DFT results

| formula | system | theory | remark | Arrhenius activation energy of molecular desorption at 400 °C [eV] | base-10 logarithm of the rate constant for desorption of the intact molecule in s⁻¹ at 250 °C | base-10 logarithm of the rate constant for desorption of the intact molecule in s⁻¹ at 400 °C | base-10 logarithm of the rate constant for desorption of the intact molecule in s⁻¹ at 550 °C |
|---|---|---|---|---|---|---|---|
| bare molybdenum(110) | MoF6 adsorbed on a full inhibitor layer of pyridine (bound by pyridine → C5H4N* + ½ H2; 4.6 per nm²), less one molecule per cell,, cell footprint 1.54 nm² | transition-state theory on rev-vdW-DF2//r2SCAN+rVV10 | not checked against measurements; the inhibitors move aside, over an unknown barrier; with estimated vibrations | 2.08 | -3.8 | 0.7 | 3.5 |